First-principles data

crystal  space group  system  functional  result
AuCuSn8  C222  +2% uniaxial strain along [100]  GGA-PBEsol  E(ε) − E(0) 1.829 meV/atom; tension-positive uniaxial stress 1.324 GPa
trigonal Te  P3_121  +2.25% [1-100] uniaxial strain  PBE+D3  E(ε) − E(0) 1.458 meV/atom; tension-positive uniaxial stress 0.602 GPa
SnZrBa2O6  P4/mmm  +1% (001) biaxial strain, out-of-plane dimension fixed  GGA-PBEsol  E(ε) − E(0) 3.018 meV/atom; mean in-plane stress (negative in compression) 3.596 GPa
Ga3AsSb2  Imm2  uniaxial strain ∥ [010]: +1%, transverse dimensions constant  GGA-PBEsol  E(ε) − E(0) 0.842 meV/atom; tension-positive uniaxial stress 1.050 GPa
MoWN2  Pmm2  -1.5% [100] uniaxial strain  SevenNet-0 (machine-learned potential)  E(ε) − E(0) 2.325 meV/atom; tension-positive uniaxial stress -4.846 GPa
beta-InI3  -  (001) plane strained biaxially by -3%  PET-MAD-S 1.6+D3(BJ) (machine-learned potential)  E(ε) − E(0) 3.954 meV/atom; mean in-plane stress (negative in compression) -0.530 GPa
Ge3Si3N8  R3  (10-10) plane strained biaxially by -1.2%  MACE-MPA-0 (machine-learned potential)  E(ε) − E(0) 4.175 meV/atom; mean in-plane stress (negative in compression) -5.240 GPa
InGa3O6  Cm  -2.4% biaxial strain in the (100) plane, other dimensions held  CHGNet 0.3.0 (machine-learned potential)  E(ε) − E(0) 7.476 meV/atom; mean in-plane stress (negative in compression) -4.011 GPa
CdMgS2  R3m  +3% (10-10) biaxial strain, out-of-plane dimension fixed  GGA-PBEsol  E(ε) − E(0) 15.88 meV/atom; mean in-plane stress (negative in compression) 3.568 GPa
ZrTiBa2O6  P4/mmm  +2% [100] uniaxial strain  PET-OMAD-S (machine-learned potential)  E(ε) − E(0) 4.135 meV/atom; tension-positive uniaxial stress 4.849 GPa
Bi2SnTe4  I-4m2  -0.5% [001] uniaxial strain  rev-vdW-DF2  E(ε) − E(0) 0.235 meV/atom; tension-positive uniaxial stress -0.436 GPa
GaAl3As4  P-43m  (111) plane strained biaxially by +4.5%  SevenNet-l3i5 (machine-learned potential)  E(ε) − E(0) 36.09 meV/atom; mean in-plane stress (negative in compression) 5.136 GPa
tetragonal perovskite TiBaO3  -  (110) plane strained biaxially by +3%  DFT-LDA  E(ε) − E(0) 21.18 meV/atom; mean in-plane stress (negative in compression) 8.524 GPa
ZnCdSe2  R3m  (0001) plane strained biaxially by +4.5%  PW91  E(ε) − E(0) 27.95 meV/atom; mean in-plane stress (negative in compression) 3.530 GPa
rock-salt InSb  Fm-3m  +1% uniaxial strain along [111], other dimensions held  PET-MAD-S 1.6 (machine-learned potential)  E(ε) − E(0) 0.584 meV/atom; tension-positive uniaxial stress 0.689 GPa
NbP  I4_1md  (100) plane strained biaxially by -0.8%  GGA-PBEsol  E(ε) − E(0) 2.046 meV/atom; mean in-plane stress (negative in compression) -2.590 GPa
PbCsBr2Cl  P4/mmm  (110) plane strained biaxially by +1%  DFT-LDA  E(ε) − E(0) 0.881 meV/atom; mean in-plane stress (negative in compression) 0.376 GPa
HfS2  -  2D form, uniaxial Δa/a_0 = +2% at fixed transverse dimensions, with a the shortest lattice vector  PET-OMat-S (machine-learned potential)  E(ε) − E(0) 3.581 meV/atom; in-plane uniaxial stress (+ tensile, − compressive) 1.453 N/m
Zn3CdS3Se  P3m1  (0001) plane strained biaxially by +4.5%  PET-OMat-S (machine-learned potential)  E(ε) − E(0) 30.62 meV/atom; mean in-plane stress (negative in compression) 4.526 GPa
AlTa3C2 MAX phase  -  (0001) plane strained biaxially by -2%  PET-OMAD-S (machine-learned potential)  E(ε) − E(0) 12.70 meV/atom; mean in-plane stress (negative in compression) -8.344 GPa
AlIn2Ga3N6  Cm  +1.5% uniaxial strain along [100]  GFN1-xTB (tight binding)  E(ε) − E(0) 1.133 meV/atom; tension-positive uniaxial stress 1.706 GPa
CuLu3S3Te2  P-62m  +3% (10-10) biaxial strain, out-of-plane dimension fixed  GGA-PBE  E(ε) − E(0) 14.73 meV/atom; mean in-plane stress (negative in compression) 2.179 GPa
chalcopyrite InCuSe2  I-42d  (110) plane strained biaxially by +1%  GGA-PBE  E(ε) − E(0) 1.390 meV/atom; mean in-plane stress (negative in compression) 0.925 GPa
cubic diamond (C)  -  sheared by +1.8% between the [110] and [001] axes  SCC-DFTB (tight binding)  E(ε) − E(0) 3.626 meV/atom; shear stress component 11.47 GPa